First-principles data

Within r2SCAN on HSE06 geometries, the C-vacancy pair (C_Al–V_Al) in sapphire (Al₂O₃) (charge +2, spin 2, about C1 symmetry, nucleus: O with 3 Al at 1.87 to 1.94 Å, 9.35 Å from the atom with the most spin, mean of 2 alike) (remark: the ground state is unsure) is found to have a quadrupole coupling eQVzz/h of ¹⁷O of -11.2 MHz and a net spin on the atom (in its Voronoi cell) of 0.686 electrons.
SiHCl₃(a) → SiCl₃(a) + H(a) on Si-terminated Mo₃Si(110) predosed to a coverage of 11.8 N atoms/nm² (simulation cell of 1.35 nm² in the surface plane) was studied in rev-vdW-DF2 (remark: not checked against measurements; the surface itself rearranges; the layer rearranges into a lower form than its reference; the layer rearranges into a higher form than its reference, and a lower one may exist; the layer has a lower arrangement that the search missed; may include a further rebuilding of the surface), where its reaction energy (each species adsorbed separately) equals -1.42 eV.
Within r2SCAN with a full core hole, an O atom (neighbours Ga at 1.88 Å (which has 4 O), Ga at 1.90 Å (5 O), Ga at 1.91 Å (5 O)) in a-In-Ga-O (cation ratio In:Ga = 1:5) (melt-quench model no. 8, without defects, 1 eV smearing, energy calibration from the experimental ZnO peak position) (remark: not checked against measurements; a learned potential made the glass) is found to have a peak cross-section of the O K-edge absorption (1st of 3 peaks) of 1.52 Mb, a peak cross-section of the O K-edge absorption (2nd of 3 peaks) of 0.81 Mb and a peak cross-section of the O K-edge absorption (3rd of 3 peaks) of 0.55 Mb.
Those unreacted O-H bonds that were held in place (4 per cell) around the step O-HfI3* + H2S → O-HfI2(SH)* + HI (earlier: HfI4 binds at O-H and loses I as HI) on α-cristobalite SiO2(101) with 4.9 single silanols per nm² (1.6 nm² cell) was studied in finite-field PBEsol (remark: not checked against measurements; each bond is taken as a local mode), where its summed infrared intensity of their stretches (before the step, field normal to the surface) equals 253 km/mol.
The etch step (*Si)3CH + F2(g) → (*Si)2CHF + *SiF (F2 breaking the C-Si back bond) on H-covered 4H-SiC(0001̄) with one adatom bound to each topmost C (periodic slab with a lateral area of 0.98 nm²) was studied in HSE06-D3(BJ)//r2SCAN+rVV10 (remark: on the hexagonally stacked one of this polytype's two terraces), where its calculated gap of the thin slab with its surface states (before the step) equals 3.52 eV, its highest occupied level of the slab (before the step, relative to vacuum) equals -4.48 eV, its lowest unoccupied level of the slab (before the step, relative to vacuum) equals -0.96 eV, its calculated gap of the thin slab with its surface states (after the step, with any gaseous product gone) equals 3.47 eV, its highest occupied level of the slab (after the step, with any gaseous product gone, relative to vacuum) equals -5.24 eV and its lowest unoccupied level of the slab (after the step, with any gaseous product gone, relative to vacuum) equals -1.78 eV.
Within rev-vdW-DF2, *SiHOCH(CH₃)₂ → *SiOCH(CH₃)₂ + *H on the Si/Ti-terminated Ti₅Si₃(0001) facet (remark: the program warned about an electronic state; the barrier may be too low, as DFT didn't follow the whole path) is found to have a Si-H distance in the transition state (breaking bond) of 2.05 Å, a magnitude of the transition state's imaginary frequency (rigid slab) of 158 cm-1, a net Bader charge on the adsorbate in the transition state of -1.12 e and a zero-point correction to the forward barrier of -0.07 eV.
Cr incorporated on the Ru sublattice (Cr_Ru) in RuTi [Pm3̄m, #221] (chemical-potential range limited by precipitation of the pure elements or by vacancies forming spontaneously, without other compounds as competing phases) was studied in PBEsol on r2SCAN geometries (remark: not checked against measurements), where its solution energy (Ru-rich, Cr from bulk Cr) equals 1.10 eV and its solution energy (Ti-rich, Cr from bulk Cr) equals -0.41 eV.
Mg on In's site next to P on In's site in zinc-blende InP [F-43m] (charge -1, C1 symmetry, local vibrational mode: the 12th highest of 14 found about its light atoms, in a phonon gap) was studied in r2SCAN (remark: its lab check passed, but had no case like this; further local modes may be missing), where its harmonic wavenumber equals 210 cm-1 and its harmonic wavenumber (²⁶Mg in place of ²⁴Mg at the defect's Mg) equals 208 cm-1.
Within ωB97X-D3(BJ), the homogeneous gas-phase step Ir(Me-amd)(CO)₂ + NH₂ ⟶ Ir(CH₃NC(CH₂)NCH₃)(CO)₂ + NH₃, with Me-amd = N,N'-dimethylacetamidinate (Me-amd: N,N'-dimethylacetamidinate) is found to have an activation entropy at 298 K and 1 bar (from separated reactants, doublet path) of -143.1 J/(mol K) and a zero-point contribution to the activation enthalpy (from separated reactants, doublet path) of -1.7 kJ/mol.
Platinum replacing rhodium at the pure edge (1/2)⟨110⟩ dislocation in Rh [Fm3̄m, #225] (dislocation with b = 1/2⟨110⟩ lying along ⟨112⟩ in the (111) slip plane, defect–image distance 9.3 Å along the line) was studied in PBEsol (remark: the same calculation in r2SCAN missed its lab check in other metals), where its binding energy to the dislocation (positive if they attract) equals 0.13 eV.
Within rev-vdW-DF2, HCOOH adsorbed on the Ru(0001) surface precovered with 5.9 × 10^14 CH₃/cm² (simulation cell of 1.02 nm² in the surface plane) is found to have a shortest bond from adsorbate O to surface Ru of 2.21 Å, a longest O-C bond length within the adsorbate of 1.31 Å, a C-H bond length within the adsorbate of 1.10 Å and a O-H bond length within the adsorbate of 1.04 Å.
Within LAK on r2SCAN geometries, an O atom (bonded to 1 In and 2 Ga; 2.61 Å from the defect) at an O vacancy holding one H (charge -1; as H on metal; the missing O was bonded to 1 In and 2 Ga; nearest metals In at 1.8 Å, Ga at 1.8 Å, Ga at 2.4 Å, Ga at 3.2 Å and Ga at 3.3 Å) in a-In–Ga–Zn–O with cation ratio In:Ga:Zn = 1:4:1 (remark: such values missed their lab check; a learned potential made the glass; metals trap two of the electrons, and in HSE06 such forms are almost never as stable as charge +1) is found to have a quadrupole coupling C_Q of ¹⁷O of 4.64 MHz.
Mn incorporated on the Si sublattice (Mn_Si) in sinoite (Si₂N₂O) (Q = -1, S = 2, ~C1) was studied in PBEsol on HSE06 geometries, where its net spin on all the Mn atoms equals 3.48 electrons, its net spin on all the N atoms equals 0.28 electrons, its net spin on all the O atoms equals 0.13 electrons and its net spin on all the Si atoms equals 0.11 electrons.
Within DD-PBE0, O-site N in amorphous Ga-Zn mixed oxide ([Ga]:[Zn] = 5:1) (O site, pre-defect bonds to Ga of 1.84/1.86/2.01 Å, E_F = E_C, vs. ½N₂ and ½O₂) (remark: a learned potential made the glass; not checked against measurements, and a related check on crystals missed; one site in one model; may include the glass's own relaxation; includes a lasting rearrangement of the glass) is found to have a formation energy (charge +1) of 7.14 eV.
Within HSE06 ΔSCF on r2SCAN+rVV10 geometries, a surface Hf atom (bonded to 6 O, and to O of the adsorbate; 1.6 Å below the adsorbate-free surface's top heavy atom) beside reacted atomic O (turned into H2NO (with NH2 from the slab, on Hf)) on aminated m-HfO₂(001) (3.8 μ-NH₂ nm⁻², 3.8 μ-OH nm⁻²) (coverage 0.95 × 10¹⁴ cm⁻²) (remark: its lab check passed, but had no case like this; the surface is metastable, as it has a lower form; other products may be lower; less sure for a transition metal in a compound) is found to have a core-level Hf 4f7/2 binding-energy shift (relative to the substrate's own line) of 0.01 eV.
Within rev-vdW-DF2, the deposition of solid W from one WCl₅(g) and 5 Zn(C₂H₅)₂(g), releasing 5 Zn(C₂H₅)Cl(g), 5 C₂H₄(g) and 5/2 H₂(g) (remark: this method missed its lab check, putting depositions too far uphill) is found to have an electronic reaction energy of 0.03 eV, a reaction free energy with each gas at 1 bar (200 °C) of -4.88 eV, a reaction free energy with each gas at 1 bar (300 °C) of -5.74 eV and a reaction free energy with each gas at 1 bar (400 °C) of -6.61 eV.
The reaction In-O + H2 → In-H + H-O of one molecule with one In-O bond in amorphous-phase In₂O₃ (single 2.13 Å bond chosen for low E_TS, 5 O around the attacked In and 4 In around the leaving O, whose other bonds make 102°, 112° and 141° with this one) was studied in rev-vdW-DF2 on r2SCAN+rVV10 geometries (remark: barely checked against measurements; a learned potential made the glass; other bonds change too; probably about 0.2 eV too low, to judge by coupled cluster on molecules; the search is unsure in glasses with a metal; reducing the cations instead may be far more favourable; next to no barrier is left with zero-point energy), where its activation barrier (from the molecule's lowest state beside the bond) equals 0.03 eV.
Within r2SCAN+rVV10, the CoSi₂(001)/Pca2_1-Hf₀.₅Zr₀.₅O₂(001)/CoSi₂(001) junction in short circuit with Si termination of both electrodes (8 cation planes thick, ordered alloy, fluorite-type CoSi2 strained to fit the film, abrupt single-domain model, polarization counted from cubic fluorite, with 1/2 O added and 1/2 H added for each outermost cation at its top interface, polarized toward the top interface, at the interface that the polarization points toward) (remark: not checked against measurements; the electrode is strained by up to 5.1%; an electrode reconstructed) is found to have a greatest height of the film's O beyond its outermost cations of 1.02 Å.
the reaction MoH2Cp2(g) + 2 SiH3N(CH3)2(g) → MoSi2(s) + 2 CpH(g) + 2 CH3NCH2(g) + 4 H2(g) was studied in CCSD(T) with measured sublimation enthalpies and rev-vdW-DF2's formation energy of the solid, where its reaction enthalpy at 298 K equals 0.69 eV.
an interstitial Zr solute atom in hydrogen-containing amorphous silicon nitride (SiN:H, 20% H) (E_F at midgap) was studied in r2SCAN (remark: not checked against measurements; the glass is a bond-switching model; no lower charge was tried; the guest binds to a flaw of the glass in some cells), where its most stable charge state equals 0.00 e.
Within LDA + Landauer transport, Mn on the Si site at the Σ9 (221)[11̄0] symmetric tilt GB in CaF₂-type CoSi₂ (2.36 solutes per nm² of boundary) (remark: the same calculation in r2SCAN missed its lab check on pure metals' clean boundaries; what a magnetic solute adds depends strongly on the functional; may not be converged) is found to have a specific resistance added to the clean boundary's of 0.78 fΩ m², a specific resistance of 2.66 fΩ m², a mean electron reflection probability of 68.6 % and a Landauer conductance per area of 0.2581 ×10¹⁵ S/m².
the reaction Si3H8* + Cl* → SiH3SiH2SiH2* + HCl* on Ru/Si-terminated CsCl-type RuSi(110) precovered with 7.2 Cl per nm² (0.97 nm² cell) was studied in rev-vdW-DF2 (remark: this method missed its lab check on clean surfaces' barriers; the barrier may be too high, as the path starts above the reactants' lowest state; the layer rearranges into a higher form than its reference, and a lower one may exist; the barrier may be too low, as DFT didn't follow the whole path; the clean surface was searched harder than the layer; it binds differently on the clean surface), where its energy of the transition state less that on the clean surface, both relative to the gas equals 3.45 eV.
substitutional Al on the Sn site in a freestanding puckered SnSe monolayer was studied in HSE06 (remark: the same atoms are lower as another defect; such values missed their lab check), where its transition level above valence band (0/-1) equals 1.17 eV, its transition level below conduction band (0/-1) equals 0.43 eV and its transition level relative to the vacuum level (0/-1) equals -3.61 eV.
Within r2SCAN, an In atom (with a share of the trapped electrons; neighbours O at 2.12, 2.18, 2.25 and 2.54 Å; nearest metal Zn at 3.33 Å; 2.82 Å from the defect) at interstitial H (charge -1; as a hydroxyl; nearest metals Ga at 2.3 Å, In at 2.7 Å, In at 2.8 Å, In at 3.1 Å and Ga at 3.2 Å) in amorphous In-Ga-Zn oxide (In:Ga:Zn = 2:3:1) (remark: such values missed their lab check, which had only other elements; a learned potential made the glass; it may ionize in a larger cell; metals trap two of the electrons, and in HSE06 such forms are almost never as stable as charge +1; the sign means little, as η is near 1) is found to have a quadrupole coupling C_Q of ¹¹⁵In of 217 MHz and a field-gradient asymmetry η of 0.95.